Task: estimate the r²SCAN result for KSnBi [P63mc].
Answer: magnetic moment 0.00 μB/atom

Q: What does PBE give for TiRh3 [P63/mmc]?
A: The magnetic moment is 0.00 μB/atom.

Q: What does r²SCAN+U+rVV10 give for MnMoI6 [P312]?
A: The magnetic moment is 0.88 μB/atom.

Q: What does HSEsol give for Ag2SnTe2 [R-3m]?
A: The magnetic moment is 0.00 μB/atom.

Q: What does r²SCAN+rVV10 give for CsLiInCl5 [P4/nmm]?
A: The magnetic moment is 0.00 μB/atom.

Q: What does r²SCAN give for Ni3Fe2TcO8 [R-3m]?
A: The magnetic moment is 0.07 μB/atom.

Task: estimate the r²SCAN result for Tl4CuO2I2 [Ibam].
Answer: magnetic moment 0.00 μB/atom

Task: estimate the r²SCAN+rVV10 result for CsRbSe [Pnma].
Answer: magnetic moment 0.00 μB/atom

Q: What does r²SCAN give for LuY2H4 [R-3m]?
A: The magnetic moment is 0.06 μB/atom.

Q: What does r²SCAN give for YbPb [P4/mmm]?
A: The magnetic moment is 0.00 μB/atom.

Task: estimate the r²SCAN+U result for Ni2CoF6 [P42/mnm].
Answer: magnetic moment 0.00 μB/atom

Q: What does PBE give for Li2B2H7(BH4) [P1]?
A: The magnetic moment is 0.00 μB/atom.